When Ga3Rh (Cmcm, No. 63) is calculated with r²SCAN, the (1/ρ)(dρ/dT) at room temperature is 0.35 % per K, the 77 K resistivity is 6.4 μΩ-cm, the ρ_wire (8 nm, 300 K, best of three axes) is 45 μΩ-cm, the current-weighted average electron MFP ⟨ℓ⟩ at room temperature is 5.1 nm, the Drude scattering time τ at room temperature is 7.3 fs and the Wiedemann–Franz estimate of κ_e at room temperature is 22 W/(m·K). We ran r²SCAN on NdNi2As2 (P4/nmm) and found that its (1/ρ)(dρ/dT) at room temperature is 0.35 % per K, its 77 K resistivity is 5.8 μΩ-cm, its ρ_wire (8 nm, 300 K, best of three axes) is 53 μΩ-cm, its current-weighted average electron MFP ⟨ℓ⟩ at room temperature is 8.9 nm, its Drude scattering time τ at room temperature is 11 fs and its Wiedemann–Franz estimate of κ_e at room temperature is 25 W/(m·K).